DFT results

VMoO5 (P4/n); PBEsol; frontier d-band width 1.27 eV; largest hopping integral in the frontier d bands 0.147 eV; effective lattice dimensionality set by the strong intersite hopping amplitudes 2; energy spread of the frontier d-orbital levels 0.00 eV